Calculated properties

## InNiZr₂Li (space group Cmmm, no. 65), biaxially strained by +0.5% in the (001) plane
DFT-PBE results
calculated band gap: 0.0 eV

## YScInN3 (space group P3m1), on the lattice of YScGaN3
GW (G0W0@PBEsol) results
calculated direct gap Eg,dir: 2.900 eV

## BePdF6 (space group R-3), -3.6% biaxial strain in the (0001) plane
DFT-PBE results
remark: doubtful
CBM effective mass: 3.10 mₑ

## SnGeSi6 (space group P3m1)
DFT-r2SCAN results
remark: doubtful: it includes the strain energy of another functional's geometry
ΔHf: 0.1 eV atom⁻¹

## TlGeI₃ (space group R3m, no. 160)
DFT-PBEsol results
CBM effective mass: 0.16 mₑ

## Al₂Sc₅P₇ (space group C2/m, no. 12), biaxially strained by -2% in the (010) plane
DFT-r2SCAN results
volume: 18 Å³/atom

## SrHgPBr (space group Pmm2)
r2SCAN+D3(BJ) results
harmonic average of the effective mass of holes over crystal directions: 0.949 mₑ

## Fe6PtNi (space group P4/mmm), -1.5% uniaxial strain along [100], other dimensions held
DFT-PBE results
density of states within about 0.2 eV of the Fermi energy: 0.859 states/eV per atom
spin polarization near the Fermi level: -57.69 %
maximum site-projected spin moment: 2.817 μ_B